LuLaO<sub>2</sub>Te (I4mm) | r²SCAN | G<sub>Hill</sub>: 23.58 GPa | Young's modulus E in the Hill approximation: 64.45 GPa | C11: 176.7 GPa | C12: 43.09 GPa | C13: 41.82 GPa | C33: 126.3 GPa
(10-10) Pt<sub>3</sub>GeBi<sub>5</sub> surface (P31m), 17.1 Å film | PET-OMAD-S (machine-learned potential) | surface energy γ: 0.69 J/m^2
(11-20) Al<sub>3</sub>NiCo<sub>2</sub> surface (P3m1), 5.4 Å film | PBEsol | work function: 4.34 eV
AlPtRuMo<sub>5</sub> (Pmm2), Ag<sub>Pt</sub>, 1 in 4 | PBEsol | substitutional energy: 2.02 eV
(0 1 0) ordered Cd<sub>0.8</sub>Hg<sub>0.2</sub>S<sub>0.8</sub>Se<sub>0.2</sub> surface (Imm2), 8.3 Å film | HSE06 | computed minimum direct band gap: 1.970 eV
D022 VAl3 (I4/mmm), Cd substituting for V, 1 in 9 | r2SCAN+D3(BJ)-ATM | substitutional energy: 3.28 eV
Al<sub>2</sub>CuNi<sub>3</sub> (Cmmm), neutral V<sub>Al</sub>, 36-atom cell | PBEsol | density of states within about 0.4 eV of the Fermi energy: 0.532 states/eV per atom
(0 1 0) In<sub>3</sub>BiSe<sub>6</sub> surface (P2<sub>1</sub>/m), 6.2 Å film | LDA | computed minimum direct band gap: 0.488 eV
W<sub>4</sub>Nb (I4/m) | OFR2 | density of states within about 0.4 eV of the Fermi energy: 0.408 states/eV per atom
ordered In<sub>0.75</sub>Ga<sub>0.25</sub>P<sub>0.5</sub>Sb<sub>0.5</sub> (Amm2) | HSE06 (remark: doubtful: the gap is so narrow that the bands may be inverted) | electron effective mass: 0.04 mₑ
PtRu (P-6m2), neutral Ru<sub>Pt</sub>, 36-atom cell | r²SCAN | density of states within about 0.4 eV of the Fermi energy: 1.314 states/eV per atom
Ga<sub>3</sub>PdPt<sub>2</sub>Mg<sub>3</sub> (P31m), neutral Ga<sub>Pt</sub>, 27-atom cell | r²SCAN | density of states within about 0.4 eV of the Fermi energy: 0.326 states/eV per atom